Crystal & Method & Shortest molybdenum-molybdenum bond from adsorbate to surface [Å] & Closest O(ads)–Mo(surf) contact [Å] & Mo-O bond length of the adsorbed species [Å] \\
\hline
MoO(ads) on Mo(321) & rev-vdW-DF2 & 2.40 & 2.02 & 2.06 \\